crystal; space group; system; functional; remark; result
Rb₂OsF₂Br₄; C2/m; -; GGA-PBEsol; -; largest local spin magnetic moment μ_spin 1.066 Bohr magnetons
BaAgF5; P-1; neutral F vacancy (site 3 of 5), 28-atom cell; rMS-RPBEl; doubtful: a label or description may not fit the structure that was computed; largest local spin magnetic moment μ_spin 0.552 Bohr magnetons
CsUAuSe₃ (110); Cmcm; 4.0 Å thick; GGA-PBEsol; -; "largest local spin magnetic moment μ_spin 1.972 Bohr magnetons; electronic DOS in a window of about ±0.2 eV centered on the Fermi energy 1.211 states/eV per atom; degree of spin polarisation around EF 100 %"
NbFeNiGa; I-4m2; Zn substituting for Fe, 1 in 8; GGA-PBEsol; doubtful; largest local spin magnetic moment μ_spin 0.109 Bohr magnetons